DFT results

At the RPBE//rev-vdW-DF2 level, dissociation of adsorbed cyclo[CH(O)CHCHCH₂CHCH] into cyclo[CH(O)CHCHCHCHCH]* and H* on Ir(100) shows an activation energy from the adsorbed reactant of 0.77 eV.